Computed values

compound; space group; case; method; remark; result
rutile TiO2; P42/mnm; Mn on Ti's site, charge +1, spin 2, about C1 symmetry, nucleus: Ti with 6 O at 1.91 to 2.07 Å, 2.92 Å from the atom with the most spin, mean of 2 alike; DD-PBE0 on HSE06 geometries; "hardly checked against measurements for such a metal; a lower, rearranged state exists"; "isotropic ⁴⁷Ti hyperfine coupling a -1.62 MHz; axial ⁴⁷Ti hyperfine coupling b (A∥ = a + 2b) -0.22 MHz"
monoclinic HfO2; P21/c, No. 14; Ti–Si complex (Ti_Hf–Si_Hf), charge -1, spin 1/2, about C1 symmetry, nucleus: Ti with 7 O at 2.01 to 2.33 Å and 1 Si at 2.83 Å, part of the defect and with the most spin; PBEsol on HSE06 geometries; "transition-metal guests' couplings missed their lab check; much of the isotropic part may be the PAW potential's error; the orbital term is left out, and may be large"; isotropic ⁴⁷Ti hyperfine coupling a 33.8 MHz
4H-SiC; -; Ti–Cl complex (Ti_Si–Cl_C), 4H polytype, charge -1, spin 1, on the quasi-cubic site of C and the quasi-cubic site of Si, about Cs symmetry, nucleus: Ti with 4 C at 2.05 to 2.47 Å and 1 Cl at 2.37 Å, part of the defect and with the most spin; PBEsol on HSE06 geometries; "transition-metal guests' couplings missed their lab check; much of the isotropic part may be the PAW potential's error; the orbital term is left out, and may be large"; isotropic ⁴⁷Ti hyperfine coupling a 18.3 MHz
antiferrodistortive TiSrO3; -; Ag substitutional on Ti (Ag_Ti), charge -2, spin 1/2, about Ci symmetry, nucleus: Ti with 6 O at 1.84 to 2.01 Å, 3.89 Å from the atom with the most spin, mean of 2 alike; r2SCAN on HSE06 geometries; "hardly checked against measurements for such a metal; some of the distortion may be the host's own; in a test radical the isotropic part was over 25% off the all-electron value"; "isotropic ⁴⁷Ti hyperfine coupling a -11.8 MHz; axial ⁴⁷Ti hyperfine coupling b (A∥ = a + 2b) -1.79 MHz"
ordered Hf0.5Zr0.5O2; Pc, No. 7; Ti–F complex (Ti_Hf–F_O), polar orthorhombic phase, Hf and Zr in alternate (001) planes, charge +2, spin 1/2, on the O site with 1 Hf and 2 Zr at a mean 2.11 Å, about C1 symmetry, nucleus: Ti with 6 O at 1.88 to 2.11 Å and 1 F at 2.44 Å, part of the defect, 2.1 Å from the atom with the most spin; PBEsol on HSE06 geometries; "transition-metal guests' couplings missed their lab check; much of the isotropic part may be the PAW potential's error; the orbital term is left out, and may be large"; isotropic ⁴⁷Ti hyperfine coupling a 3.56 MHz